Simulation summary

Cl2Na2SSn (space group No. 44) by r2SCAN+rVV10 -> shear modulus 18 GPa, Young's modulus 44 GPa
Bi2Lu2O12Ti3 (space group No. 14) by r2SCAN+U -> shear modulus 63 GPa, Young's modulus 164 GPa